DFT results

- a free-standing (010) film of 6 cation layers cut from monoclinic (P21/c) Hf0.5Zr0.5O2, Hf and Zr in alternate planes, with 2 HF taken up on each face per 27 Å² cell: r2SCAN on r2SCAN+rVV10 geometries (remark: not checked against measurements; sensitive to the arrangement of H) absolute difference in E$_{vac}$ between the top and bottom surfaces 0.01 eV
- AlMe3 adsorbed on Ge(100)-(2×1), with one Cl on each dimer atom, coverage 0.78 per nm², reacted: split into AlC2H6Cl (with Cl from the surface, on Cl) and CH3 (on Ge), 1 Al-C bond opened: r2SCAN+rVV10 (remark: not checked against measurements; counts from the monomer, though the vapour can be largely dimers; other products may be lower) adsorption energy with surface reaction, referenced to the gas-phase molecule (exothermic negative) -1.80 eV
- a-SiO$_{2}$ (4.1 OH/nm²), reaction [C3H8Si]H* + RuO4 → [C3H8Si]ORuO2(OH)* at a full inhibitor layer of (dimethylamino)trimethylsilane (bound by SiMe3(NMe2) + H* → SiC3H9* + C2H7N; 2.8 per nm²), 1.45 nm² cell, gas at 10 Pa: transition-state theory on rev-vdW-DF2//r2SCAN+rVV10 (remark: not checked against measurements; an unconfirmed saddle; one patch of a glass that a learned potential made; the product can fall back, so it assumes a further step that takes 1 s; the slab has a lower form; with estimated vibrations) log10(r$_{net}$ / s⁻¹) per site at 150 °C, competing reactions neglected -9.5, log10(r$_{net}$ / s⁻¹) per site at 250 °C, competing reactions neglected -8.5, log10(r$_{net}$ / s⁻¹) per site at 350 °C, competing reactions neglected -9.1
- amorphous InGaZnO4, Ga atom (bonded to 4 O; to 5 O without the defect; 2.21 Å from the defect) at an O vacancy (charge 0; the missing O was bonded to 2 Ga and 1 Zn; nearest metals In at 2.1 Å, Zn at 2.1 Å, Ga at 2.2 Å, Ga at 2.9 Å and In at 3.2 Å): HSE06 on r2SCAN geometries (remark: such values missed their lab check; a learned potential made the glass; the sign means little, as η is near 1) ⁷¹Ga quadrupole coupling constant (C_Q) -9.7 MHz